DFT results

* Co<sub>3</sub>Pt<sub>4</sub>Ni<sub>2</sub>, slab model of the (100) surface, about 8 Å thick (on the ordered crystal's own axes): r2SCAN calculated band gap 0.00 eV
* WAl<sub>5</sub> in P6<sub>3</sub>22, As<sub>Al</sub> defect (site 3 of 3), 2.5% As: PBEsol density of states within about 0.4 eV of the Fermi level 0.220 states/eV per atom
* MgCd5HgTe7 in P1: HSE06 lattice constant a 4.640 Å, lattice constant b 10.34 Å, lattice constant c 11.34 Å
* AlNbO<sub>4</sub> (aluminium niobate) in C2/c, (010)-oriented surface, 10.1 Å film: r2SCAN electron affinity 3.98 eV